DFT results

B3LYP-D4/C-PCM with no outer waters gives aqueous [Ag(NO3)(H2O)3] (distorted tetrahedral, singlet, ligand bound by 1 O; ligand, in any protonation state: nitrate) a bond distance R(Ag–O) to the ligand of 2.537 Å, a length of the shortest Ag–OH₂ bond of 2.336 Å and a longest Ag–water bond distance of 2.412 Å.